First-principles data

r2SCAN predicts that Fe at the bcc Mo Σ5 (210)[001] symmetric tilt GB (solute on the Mo site 0.3 Å away from the interface plane, boundary area of 0.89 nm² per solute atom) (remark: this method missed its lab check) has a segregation energy from a substitutional site in bulk Mo (negative if bound) of -0.61 eV.